Simulation summary

compound	space group	case	theory	remark	result
Ga$_4$Ir$_3$PdY$_2$	P$\bar{4}$m2, No. 115	neutral Ga monovacancy (site 1 of 3), 30 atoms per supercell	mBEEF	-	near-Fermi-level density of states (DOS, window half-width ≈ 0.4 eV) 0.477 states/eV per atom
NbSe$_2$Te$_2$Zr	P2/m, No. 10	neutral Te monovacancy, 24 atoms per supercell	LAK	-	near-Fermi-level density of states (DOS, window half-width ≈ 0.4 eV) 0.486 states/eV per atom
EuH2	Pnma	(010) surface, 7.3 Å film	mBEEF	-	net magnetization 2.33 Bohr magnetons per atom
Au7Cd3	C2/m	-	r2SCAN	-	volume per atom 18.2 Å³/atom
WMoO6	Pm	-	HSE06	doubtful	directionally averaged hole effective mass (harmonic mean) 1.624 mₑ
SrLa2	I4/mmm	-	MACE-MPA-0 (machine-learned potential)	-	incompressibility 23 GPa
TaMn2Ga	P4/mmm	V substituting for Ta, 1 in 8	GAM	doubtful: it includes the strain energy of another functional's geometry	substitution energy -0.46 eV
La$_3$Pt$_8$Y	Cm, No. 8	Hf on the La site (next to 4 La and 12 Pt), substituted fraction x = 1/9	r²SCAN+SOC	doubtful: the average over energy may be far from the value at the Fermi level itself, and can even change the other way	near-Fermi-level density of states (DOS, window half-width ≈ 0.4 eV) 0.489 states/eV per atom
TiCu7Al5	C2	Si substituting for Al (next to 6 Cu), 1 in 10	r²SCAN+D3(BJ)-ATM	-	near-Fermi-level density of states (DOS, window half-width ≈ 0.4 eV) 0.328 states/eV per atom
CoV$_{15}$	Cmmm, No. 65	neutral vanadium monovacancy (site 3 of 7), 32 atoms per supercell	HISS	-	near-Fermi-level density of states (DOS, window half-width ≈ 0.4 eV) 0.944 states/eV per atom
Mo2GaC MAX phase	P63/mmc	Ge substituting for Ga, 1 in 8	MS0	-	near-Fermi-level density of states (DOS, window half-width ≈ 0.4 eV) 0.544 states/eV per atom
Be$_2$Te$_3$Zn	Cc, No. 9	neutral Be monovacancy (site 2 of 2), 36 atoms per supercell	r²SCAN+D4	doubtful: the moment doesn't fit the electron count, so bands are partly filled on this k-mesh	net spin magnetic moment per cell 1.222 Bohr magnetons; maximum local spin moment 0.114 Bohr magnetons